Computed values

Rh (001) on top of corundum-type Al2O3 (01−12) / r²SCAN+rVV10 with HSE06 band edges / electron injection barrier: 4.47 eV
hexagonal Nb2AlC (0001) contact to orthorhombic AlGaN2 (100) [wurtzite (11-20)] / r²SCAN+rVV10 with HSE06 band edges (remark: this method failed a lab check: a barrier's change between two metals on one substrate) / electron injection barrier: 1.58 eV / hole injection barrier: 2.81 eV
face-centered cubic Pt (100) contact to cubic PbTiO3 (100) / r²SCAN+rVV10 with HSE06 band edges (remark: this method failed a lab check: a barrier's change between two metals on one substrate) / electron injection barrier: 0.573 eV / hole injection barrier: 2.13 eV
ZnS (001) covered by Pt2Ge / r²SCAN with HSE06 band edges (remark: this method failed a lab check: a barrier's change between two contacts on one III–V crystal; this method failed a lab check: a barrier's change between two nitrides or other such compounds on Si or Ge) / electron injection barrier: 1.77 eV / hole injection barrier: 1.59 eV
cubic Fe (100) contact to cubic MgAl2O4 (100), fit 2 / r²SCAN+rVV10 with HSE06 band edges (remark: this method failed a lab check: a barrier's change between two metals on one substrate) / electron injection barrier: 3.05 eV / hole injection barrier: 4.22 eV
GaN covered by a-BScO3 / r²SCAN with hybrid band edges (remark: a learned potential made the glass; this method failed a lab check: barrier for electrons) / conduction-band offset ΔE_c (BScO3 relative to GaN): 3.04 eV
hexagonal Cr2AlC (0001) contact to orthorhombic AlGaN2 (100) [wurtzite (11-20)] / r²SCAN+rVV10 with HSE06 band edges (remark: this method failed a lab check: a barrier's change between two metals on one substrate) / electron injection barrier: 2.12 eV / hole injection barrier: 2.27 eV
H-phase Ti2AlN (0001) contact to ferroelectric orthorhombic HfO2 (100) / r²SCAN+rVV10 with HSE06 band edges (remark: this method failed a lab check: a barrier's change between two metals on one substrate) / electron injection barrier: 1.19 eV / hole injection barrier: 4.85 eV
orthorhombic CoGe2 (110) contact to trigonal MgCl2 (0001) / r²SCAN+rVV10 with HSE06 band edges (remark: this method failed a lab check: a barrier's change between two metals on one substrate) / electron injection barrier: 2.38 eV / hole injection barrier: 4.62 eV
rhombohedral LiPb (10-11) contact to cubic NaCl (100) / r²SCAN+rVV10 with HSE06 band edges (remark: this method failed a lab check: a barrier's change between two metals on one substrate) / electron injection barrier: 0.876 eV / hole injection barrier: 5.81 eV
Ir(001) on LaAlO3(10−10) (rhombohedral perovskite structure) / r²SCAN+rVV10 with HSE06 band edges / electron injection barrier: 2.64 eV
InGaAs2 (110) covered by Y3Si5 / r²SCAN with HSE06 band edges (remark: this method failed a lab check: a barrier's change between two contacts on one III–V crystal; this method failed a lab check: a barrier's change between two nitrides or other such compounds on Si or Ge) / electron injection barrier: 0.0647 eV / hole injection barrier: 0.454 eV
TiSi2 (010) (Cmcm) contact to SnSe (100) (Pnma) / r²SCAN+rVV10 with HSE06 band edges (remark: this method failed a lab check: a barrier's change between two metals on one substrate) / electron injection barrier: -0.0665 eV / hole injection barrier: 1.05 eV
1L-GaSe supported on ZrN (100) / r²SCAN+rVV10 with HSE06 band edges (remark: the sheet didn't stay whole; this method failed a lab check: a barrier's change between two contacts, against spectra) / electron injection barrier: 0.480 eV / hole injection barrier: 2.51 eV
face-centered cubic Al (110) contact to rhombohedral BaGeF6 (11-20), fit 3 / r²SCAN+rVV10 with HSE06 band edges (remark: this method failed a lab check: a barrier's change between two metals on one substrate) / electron injection barrier: 1.18 eV / hole injection barrier: 7.38 eV
ζ-Fe2N-type W2C (010) contact to trigonal Mg3Sb2 (0001) / r²SCAN+rVV10 with HSE06 band edges (remark: this method failed a lab check: a barrier's change between two metals on one substrate) / electron injection barrier: 0.125 eV / hole injection barrier: 0.393 eV
hexagonal Ti (10-10) contact to rock-salt SrPo (100) / r²SCAN+rVV10 with HSE06 band edges (remark: this method failed a lab check: a barrier's change between two metals on one substrate) / electron injection barrier: 0.465 eV / hole injection barrier: 1.03 eV
orthorhombic Ag3Sn (001) contact to trirutile MgSb2O6 (001), fit 2 / r²SCAN+rVV10 with HSE06 band edges (remark: this method failed a lab check: a barrier's change between two metals on one substrate) / electron injection barrier: 0.723 eV / hole injection barrier: 2.55 eV
C49 ZrSi2 (010) contact to B1 MgO (100) / r²SCAN+rVV10 with HSE06 band edges (remark: this method failed a lab check: a barrier's change between two metals on one substrate) / electron injection barrier: 2.34 eV / hole injection barrier: 4.36 eV
3C-Ag (111) contact to tetragonal NiSi3P4 (102) / r²SCAN+rVV10 with HSE06 band edges (remark: this method failed a lab check: a barrier's change between two metals on one substrate) / electron injection barrier: 0.536 eV / hole injection barrier: 0.377 eV
fcc Cu (100) contact to palmierite-type Sr3V2O8 (01-15) / r²SCAN+rVV10 with HSE06 band edges (remark: this method failed a lab check: a barrier's change between two metals on one substrate) / electron injection barrier: 0.893 eV / hole injection barrier: 4.34 eV
hexagonal Mn5Ge3 (10-10) contact to cubic C (110) / r²SCAN+rVV10 with HSE06 band edges (remark: this method failed a lab check: a barrier's change between two metals on one substrate) / electron injection barrier: 4.14 eV / hole injection barrier: 1.16 eV
P63/mmc Ru(10-10) on Fm-3m MgO(100) / r²SCAN+rVV10 with HSE06 band edges (remark: this method failed a lab check: a barrier's change between two metals on one substrate) / electron injection barrier: 3.35 eV / hole injection barrier: 3.34 eV
CdSe (0001) covered by CaSi / r²SCAN with HSE06 band edges (remark: this method failed a lab check: a barrier's change between two contacts on one III–V crystal; this method failed a lab check: a barrier's change between two nitrides or other such compounds on Si or Ge) / electron injection barrier: -1.42 eV / hole injection barrier: 2.83 eV
monolayer WS2 on Pt(111) / r²SCAN+rVV10 with HSE06 band edges (remark: this method failed a lab check: a barrier's change between two contacts, against spectra) / electron injection barrier: 1.06 eV / hole injection barrier: 1.00 eV
tetragonal Mo2B (001) contact to cubic GaP (110), fit 2 / r²SCAN+rVV10 with HSE06 band edges (remark: this method failed a lab check: a barrier's change between two metals on one substrate) / electron injection barrier: 1.25 eV / hole injection barrier: 0.966 eV
Fm-3m Al(100) on P21/c ZrO2(111) / r²SCAN+rVV10 with HSE06 band edges (remark: this method failed a lab check: a barrier's change between two metals on one substrate) / electron injection barrier: 0.761 eV / hole injection barrier: 4.44 eV; vs experimental value: Al on ZrO2: Schottky barrier for electrons 1.6 eV (film, internal photoemission)
C49 ZrSi2 (010) contact to cubic BaS (100) / r²SCAN+rVV10 with HSE06 band edges (remark: this method failed a lab check: a barrier's change between two metals on one substrate) / electron injection barrier: 0.188 eV / hole injection barrier: 2.88 eV
B32 LiGa (110) contact to NaCl-type LiI (100) / r²SCAN+rVV10 with HSE06 band edges (remark: this method failed a lab check: a barrier's change between two metals on one substrate) / electron injection barrier: 2.04 eV / hole injection barrier: 2.93 eV
trigonal Sc2C (0001) contact to α-CaF2 (111) / r²SCAN+rVV10 with HSE06 band edges (remark: this method failed a lab check: a barrier's change between two metals on one substrate) / electron injection barrier: 1.53 eV / hole injection barrier: 7.97 eV
Fm-3m PtIn2(110) on F-43m ZnS(110) / r²SCAN+rVV10 with HSE06 band edges (remark: this method failed a lab check: a barrier's change between two metals on one substrate) / electron injection barrier: 1.33 eV / hole injection barrier: 2.07 eV
W (110) on top of MgWO4 (010) / r²SCAN+rVV10 with HSE06 band edges / electron injection barrier: 0.537 eV